DFT results

Calculations on NiRhPdAl (F-43m) with r²SCAN yield a states at the Fermi level of 0.59 per eV per atom.

With r²SCAN, we obtain for hexagonal palladium arsenide PdAs (P6₃/mmc) a states at the Fermi level of 0.43 per eV per atom.